DFT results

1. PdH2S4O14 (P21/c), (001) surface, ending in O over O and O, from the bulk band edges: HSE06 CBM depth below vacuum 5.1 eV
2. Ga2MgN4Si (I-42m, No. 121), (101) surface plane, terminated by a half layer of Mg, with N beneath, from the bulk band edges: r2SCAN CBM depth below vacuum 2.2 eV
3. HgCd2S3 (Cmc21), (100) surface, ending in HgS over CdS, from the bulk band edges: r²SCAN+rVV10 CBM depth below vacuum 4.6 eV
4. C2H6K3O8P (P-1, No. 2), (010) surface plane, O-terminated, with K beneath, from the bulk band edges: r²SCAN+rVV10 CBM depth below vacuum 1.0 eV
5. CuLa2ScTe5 (Cmc21, No. 36), (010) surface plane, Te-terminated, with ScTe beneath, from the bulk band edges: r²SCAN+rVV10 CBM depth below vacuum 4.5 eV
6. Ba2InSbSe5 (Cmc21), (010) surface, ending in Se over Se, from the bulk band edges: r²SCAN+rVV10 CBM depth below vacuum 4.5 eV
7. zirconium germanate (I41/amd, No. 141), (101) surface plane, Zr-terminated, with 2 O beneath, from the bulk band edges: r2SCAN CBM depth below vacuum 1.6 eV
8. BWO (C2/m, No. 12), (20-1) surface plane, terminated by 2 O, with O beneath, from the bulk band edges: r2SCAN CBM depth below vacuum 4.4 eV
9. ErPS (Pnma, No. 62), (101) surface plane, Er-terminated, with Er and S beneath, from the bulk band edges: HSE06 (remark: 4f levels left out) CBM depth below vacuum 3.7 eV
10. Be4O7Te (F-43m, No. 216), (110) surface plane, terminated by a half layer of Be2O4, with Be2TeO3 beneath, from the bulk band edges: HSE06 CBM depth below vacuum 6.0 eV
11. orthorhombic iron diselenide, (101) surface plane, Se-terminated, with Fe beneath, from the bulk band edges: r2SCAN CBM depth below vacuum 4.2 eV
12. C6H8ClCuN2 (C2/c, No. 15), (100) surface plane, H2Cl-terminated, with 2 C beneath, from the bulk band edges: HSE06 CBM depth below vacuum 3.7 eV
13. GaN4PZn2 (I-4, No. 82), (001) surface plane, terminated by a half layer of N, with ZnP beneath, from the bulk band edges: r2SCAN CBM depth below vacuum 4.7 eV
14. alpha-V2O5 (Pmmn), (001) surface, ending in O over V, from the bulk band edges: HSE06 CBM depth below vacuum 6.4 eV [experiment: V2O5 (Pmmn): electron affinity = 6.46 eV]
15. Sr2VO4 (Pna21), (100) surface, ending in O over SrO, from the bulk band edges: HSE06 (remark: The ionisation energy lies outside the usual range, so it may be wrong) CBM depth below vacuum 1.5 eV
16. rocksaline MgMoN2, (0001) surface plane, terminated by a half layer of Mg, with N beneath, from the bulk band edges: r2SCAN CBM depth below vacuum 1.9 eV